r²SCAN gives the (100) face of CoAg3Cu2 (C2/m, No. 12) (12.3-Å-thick slab) a mean nearest-neighbor separation of 2.586 Å, a height difference between the highest and lowest nuclei in the film of 11.17 Å and a shortest interatomic distance of 2.476 Å.